Calculated properties

crystal & symmetry & system & functional & result \\
\hline
V2CoAl & I4/mmm & neutral V-on-Al antisite, 32-atom cell & PBEsol+DMFT & largest lasting moment of a d shell in the paramagnet 0.317 μB; largest instantaneous moment of a d shell 1.906 μB \\
ordered Zr$_{0.75}$Ti$_{0.25}$N & No. 12 & O substituting for N (next to 2 Ti and 4 Zr), 12.5% O & AM05 & density of states within about 0.4 eV of the Fermi level 0.361 states/eV per atom \\